Calculated properties

formula & case & method & remark & z (mid-plane of the sheet = 0) [angstrom] \\
\hline
Zn single atom + V_S(top) in free-standing GaS monolayer & where it lands from above & r²SCAN+rVV10 & this method missed its lab check & 4.56 \\
one Ir atom on free-standing monolayer 1H-MoS2 with one S vacancy in the upper face, at 6% biaxial tension & where it lands from below & r²SCAN+rVV10 & this method missed its lab check & -0.96 \\